Calculated properties

Task: estimate the DFT (r2SCAN) result for YZnGe (10-14) [P63/mmc].
Answer: surface energy 1.19 J/m²

Task: estimate the DFT (r2SCAN) result for Sc2CoGe2 (20-1) [C2/m].
Answer: surface energy 1.12 J/m²

Q: What does DFT (r2SCAN) give for the (111) surface of Cs2CoF5 [Cmmm]?
A: The surface energy is 0.26 J/m².

Q: What does r2SCAN+rVV10 give for RbMgBr3 (10-10) [P63/mmc]?
A: The surface energy is 0.17 J/m².

Q: What does DFT (r2SCAN) give for LiZnP (211) [F-43m]?
A: The surface energy is 0.89 J/m².

Q: What does r2SCAN+rVV10 give for KCl5 (001) [Cm]?
A: The surface energy is 0.10 J/m².

Q: What does DFT (r2SCAN) give for the (0001) surface of MgNi3H6 [R3] (no spin)?
A: The surface energy is 0.72 J/m².

Task: estimate the DFT (r2SCAN) result for A15 V3Ir (310).
Answer: surface energy 3.26 J/m²

Q: What does DFT (r2SCAN) give for HoPt5Si (113) [P4/mmm]?
A: The surface energy is 1.88 J/m².

Task: estimate the DFT (r2SCAN) result for Li4TiS4 (001) [I-42m].
Answer: surface energy 0.33 J/m²

Q: What does DFT (r2SCAN) give for Co2GeP (10-1) [P21/c] (no spin)?
A: The surface energy is 1.84 J/m².

Q: What does r2SCAN+rVV10 give for CdSbAs (111) [C2]?
A: The surface energy is 0.56 J/m².

Q: What does DFT (r2SCAN) give for TbCuSi2 (131) [Cmcm]?
A: The surface energy is 1.17 J/m².

Task: estimate the DFT (r2SCAN) result for Ti3Ru (001) [Immm].
Answer: surface energy 2.48 J/m²

Task: estimate the DFT (r2SCAN) result for CaAl2Sb2O7 (10-11) [R32] (remark: may be polar).
Answer: surface energy 1.47 J/m²

Task: estimate the r2SCAN+rVV10 result for NaCaCl3 (0001) [R-3].
Answer: surface energy 0.26 J/m²

Task: estimate the DFT (r2SCAN) result for Ga3AlN4 (011) [Pm].
Answer: surface energy 2.01 J/m²

Q: What does r2SCAN+U give for β-NiC2O4 (011)?
A: The surface energy is 0.35 J/m².

Task: estimate the DFT (r2SCAN) result for the (20-21) surface of Th2TcAl3 [P63/mmc].
Answer: surface energy 1.49 J/m²

Task: estimate the DFT (r2SCAN) result for the (001) surface of Mn3RhAs4 [P2/m].
Answer: surface energy 0.89 J/m²

Task: estimate the DFT (r2SCAN) result for Ca2MnWO6 (0001) [R3].
Answer: surface energy 0.94 J/m²

Q: What does DFT (r2SCAN) give for La2Au2Cd (210) [P4/mbm]?
A: The surface energy is 0.97 J/m².

Q: What does r2SCAN+rVV10 give for P4O7Se (110) [P-1]?
A: The surface energy is 0.16 J/m².

Task: estimate the DFT (r2SCAN) result for the (310) surface of AgCu3V4O12 [Im-3].
Answer: surface energy 0.73 J/m²